Computed values

r²SCAN+rVV10//rev-vdW-DF2 predicts that the decomposition of surface-bound Mo(CH2CHCHCH2)3 to surface-bound Mo(CH2CHCHCH2)2(CH2CHCCH2) and H on Mo(110) with 9.1 coadsorbed NH per nm² (cell cross-section 1.75 nm^2) (remark: the same calculation in rev-vdW-DF2 missed its lab check on clean surfaces' barriers; the layer has a lower arrangement that the search missed; any barrier to entering the layer is left out) has an energy of the activated complex relative to the reactant in the gas phase of -1.22 eV.

r²SCAN+rVV10//rev-vdW-DF2 gives the reaction Ru(hfac)2(CO)2* → Ru(CF3C(O)CC(CF3)O)(hfac)(CO)2* + H* on Ru(0001) precovered with 3.8 CO per nm² (1.59 nm² cell, hfac: hexafluoroacetylacetonate) (remark: the same calculation in rev-vdW-DF2 missed its lab check on clean surfaces' barriers; the barrier may be too high, as the path starts above the reactants' lowest state; any barrier to entering the layer is left out) an energy of the activated complex relative to the reactant in the gas phase of -2.94 eV.

RPBE//rev-vdW-DF2 gives the reaction Ir(Me-amd)(CO)2* → Ir(Me-amd)(CO)* + CO* on Ir(111) precovered with 6.2 CH3 per nm² (1.61 nm² cell, Me-amd: N,N'-dimethylacetamidinate) an energy of the activated complex relative to the reactant in the gas phase of 1.42 eV and a change in transition-state energy from the clean surface, with both energies relative to the gas of 2.06 eV.